DFT results

Q: What does r²SCAN give for a (01-15) slab of Nb4 Ru1 (R-3m)?
A: The specific surface energy is 2.5 J m⁻².

Q: What does r²SCAN give for a (221) slab of Hf3 O1 Sc1 (Pm-3m)?
A: The specific surface energy is 1.8 J m⁻².

Q: What does r²SCAN+U+rVV10 give for a (100) slab of Mo1 O3 Y1 (Pnma)?
A: The specific surface energy is 1.9 J m⁻².

Task: estimate the r²SCAN result for a (101) slab of Fe1 Ge3 Pr1 (I4mm).
Answer: specific surface energy 1.1 J m⁻²

Q: What does r²SCAN give for a (110) slab of In1 N1 Zr3 (Pm-3m)?
A: The specific surface energy is 1.7 J m⁻².

Q: What does r²SCAN give for a (110) slab of B1 N2 Zr4 (Cmmm)?
A: The specific surface energy is 2.3 J m⁻².

Task: estimate the r²SCAN+rVV10 result for a (11-20) slab of S1 Se4 Zn5 (R3m).
Answer: specific surface energy 0.6 J m⁻²

Task: estimate the r²SCAN result for a (111) slab of B-Ta2O5 (C2/c).
Answer: specific surface energy 1.0 J m⁻²

Q: What does r²SCAN+rVV10 give for a (01-13) slab of Cd1 Mg2 Se2 Te1 (P3m1)?
A: The specific surface energy is 0.5 J m⁻².

Task: estimate the r²SCAN result for a (13-3) slab of As3 Cu1 Ge2 (Cc).
Answer: specific surface energy 0.7 J m⁻²

Q: What does r²SCAN give for a (110) slab of Co7 Ga6 Zr4 (Im-3m)?
A: The specific surface energy is 1.9 J m⁻².

Q: What does r²SCAN give for the (001) surface of HfZr2O (C2/c)?
A: The specific surface energy is 1.9 J m⁻².

Q: What does r²SCAN give for a (11-2) slab of Ca3 La2 O12 Sb2 Sr1 (P1)?
A: The specific surface energy is 1.2 J m⁻².

Task: estimate the r²SCAN result for a (411) slab of Al1 Fe8 (I4/mmm).
Answer: specific surface energy 2.5 J m⁻²

Q: What does r²SCAN give for a (111) slab of Al31 Li1 (Pm-3m)?
A: The specific surface energy is 0.9 J m⁻².

Task: estimate the GGA-PBEsol result for a (21-31) slab of hexagonal C40 TiSi2.
Answer: specific surface energy 2.1 J m⁻²

Task: estimate the r²SCAN result for a (311) slab of Pt3 W5 (Cmmm).
Answer: specific surface energy 3.1 J m⁻²

Task: estimate the r²SCAN+rVV10 result for a (110) slab of Hg7 In32 Ir1 Se24 (P1).
Answer: specific surface energy 0.5 J m⁻²

Task: estimate the r²SCAN+U result for a (100) slab of Cr1 O4 Sr2 (I4/mmm).
Answer: specific surface energy 0.7 J m⁻²

Task: estimate the r²SCAN result for the (1-34) surface of PbMg8Hg3S12 (P1).
Answer: specific surface energy 0.5 J m⁻²

Task: estimate the r²SCAN result for a (11-1) slab of Ba24 Fe1 O36 Zr5 (P1).
Answer: specific surface energy 0.7 J m⁻²

Q: What does r²SCAN give for a (131) slab of Ca5 O6 Sr1 (C2/m)?
A: The specific surface energy is 0.7 J m⁻².

Q: What does r²SCAN give for the (100) surface of Sm(IO3)3 (P21/c)?
A: The specific surface energy is 0.3 J m⁻².

Task: estimate the r²SCAN result for a (210) slab of Ge4 Hf4 Sc1 Ta1 (P4/m).
Answer: specific surface energy 1.9 J m⁻²